Simulation summary

optB88-vdW//rev-vdW-DF2 run on reaction Al(C2H5)2(Cp)* → Al(C2H5)(Cp)* + C2H5* on Al/Cu-terminated η2-CuAl(001) (axes b < c < a) (remark: the same calculation in rev-vdW-DF2 missed its lab check) finished: TS energy vs. gas-phase reactant = -1.50 eV
ωB97M-V/SMD//B3LYP-D4 run on first transition state in the aqueous cleavage of the Si-O bond of Si(CH3)2(OH)-OSi(OH)3 (a cluster model of a low-k organosilicate) by HO2⁻ (keeping its O-O bond), 3 further explicit waters, etchant at 1 mol/L, associative path; at this point: Si-O forms and H transfer finished: bond order (Wiberg) of the Si–O linkage to the departing fragment = 0.69, q_IAO(central Si) = 1.67 e, IAO charge on the leaving O = -1.00 e, Wiberg bond index of the forming Si–O bond = 0.17